{"compound": "orthorhombic BeGeN2", "space_group": "Pna21", "system": "H_i defect", "method": "DD-RSH-CAM", "(+/-) level relative to the valence band maximum [eV]": 3.83, "(+/-) level's depth below the conduction band minimum [eV]": 1.84}
{"compound": "tetragonal AlIn3Sb4(1 0 1) slab", "space_group": "I-42m", "system": "outermost layer In, subsurface Sb and, on the other side, outermost layer Sb, subsurface In", "method": "r2SCAN+rVV10", "mean surface excess energy per unit area [J m⁻²]": 0.83, "directionally averaged mean tensile surface stress f [N/m]": 1.6}